First-principles data

When gaseous SiMe3(OH) (name: hydroxytrimethylsilane) is calculated with binary-encounter-Bethe (BEB) theory on Hartree-Fock orbitals with an ωB97M-V threshold (remark: this method missed its lab check), the maximum total electron-impact ionization cross section is 13.3 Å².
When a Ga atom (bonded to 4 O; 2.83 Å from the defect) at an O vacancy (charge +2; the missing O was bonded to 2 Ga and 1 Zn; nearest metals Zn at 1.9 Å, Ga at 2.5 Å, Ga at 2.8 Å, Ga at 2.8 Å and Ga at 3.2 Å) in amorphous Ga-Zn-O with Ga:Zn = 2:1 is calculated with r²SCAN (remark: such values missed their lab check; a learned potential made the glass), the ⁷¹Ga QCC (C_Q) is -11.7 MHz and the η$_Q$ is 0.62.